Simulation summary

* tetragonal MnCoPdNi<sub>5</sub> (P4/mmm): DFT (PBE) magnetic moment 1.1 μB/atom
* Co (Fm-3m): PW91 magnetic moment 1.7 μB/atom; vs observed: saturation moment per atom 1.7 μB (close-packed cubic)
* VO<sub>2</sub>, (100) slab, ~11 Å thick, outermost O replaced by S: DFT (PBE) magnetic moment 0.3 μB/atom
* monoclinic Fe<sub>3</sub>NiB<sub>4</sub> (Pm): DFT (PBE) magnetic moment 0.3 μB/atom
* tetragonal CaCo<sub>2</sub>As<sub>2</sub>(101) (I4/mmm), film thickness 11.0 Å: DFT-LDA magnetic moment 0.0 μB/atom
* Mn2PtNi9 (Cmmm): SCAN magnetic moment 1.2 μB/atom
* CoPt, (11-20) film, about 8 Å thick ({110} on the underlying cubic axes), with Fe for the outermost Co: DFT-LDA magnetic moment 1.3 μB/atom
* Co3Cu (Pm-3m): AM05 magnetic moment 1.3 μB/atom
* NiIBr, free-standing 2D crystal: DFT (PBE) magnetic moment 0.7 μB/atom
* orthorhombic TiFe<sub>3</sub>Co<sub>2</sub>(100) (Cmmm), film thickness 8.0 Å: DFT (PBE) (remark: doubtful) magnetic moment 1.6 μB/atom
* AgIr (P4/mmm): DFT-LDA (remark: doubtful) magnetic moment 0.0 μB/atom
* monoclinic Fe<sub>2</sub>CoPt<sub>2</sub>MnNi<sub>2</sub> (C2/m): DFT (PBE) (remark: doubtful) magnetic moment 1.6 μB/atom